DFT results

the gas-phase oxidative addition RhCp + NH3 → RhH(NH2)Cp was studied in transition-state theory with Eckart tunneling on PBE0-D3(BJ)//ωB97X-D3(BJ) (remark: the same calculation in ωB97M-V missed its lab check on rates; needs a change of spin, so may be far slower; may be far slower at low pressure), where its log10 k_HPL (triplet pathway, T = 100 °C, k in cm³/molecule/s) equals -13.7, its log10 k_HPL (triplet pathway, T = 200 °C, k in cm³/molecule/s) equals -13.4, its log10 k_HPL (triplet pathway, T = 300 °C, k in cm³/molecule/s) equals -13.2 and its log10 k_HPL (triplet pathway, T = 400 °C, k in cm³/molecule/s) equals -13.0.